Computed values

compound; symmetry; case; expt.; method; remark; result
ordered Mg0.5Zn0.5O; P-6m2; -2% (0001) biaxial strain; -; DFT (PBEsol); -; "strain energy 7.706 meV/atom; mean in-plane stress σ∥ (positive = tensile) -5.580 GPa"
rock-salt YS; Fm-3m; -1% uniaxial strain along [110]; -; DFT (PBEsol); without LO-TO splitting; highest optical phonon frequency at Γ 302 1/cm
rutile magnesium fluoride; P4_2/mnm; -; band gap = 12.2 eV; PBEsol+D3; -; calculated energy band gap 6.70 eV
rutile germania; -; +1.5% biaxial strain parallel to (001), zero out-of-plane strain; -; PET-OMat-S (machine-learned potential); -; "strain energy 4.927 meV/atom; mean in-plane stress σ∥ (positive = tensile) 5.080 GPa"